DFT results

formula & symmetry & functional & band gap with spin-orbit coupling in r2SCAN [eV] \\
\hline
Ag₃NbTe₄ (silver niobium telluride) & P4̄3m & r2SCAN with spin-orbit coupling & 1.10 \\